AlCaAsO in P6₃mc, hexagonal
functional: r2SCAN
frequency of the most intense Raman mode: 320 cm-1
strongest Raman peak area as % of total spectral area: 39
Raman scattering efficiency S of the strongest mode: 260 ×10⁻⁹ per cm per sr
total Raman scattering efficiency S: 670 ×10⁻⁹ per cm per sr
average electronic permittivity ε_el: 5.79

fluorite-type Sn₂Pt in Fm3̄m, cubic
functional: r2SCAN
frequency of the most intense Raman mode: 148 cm-1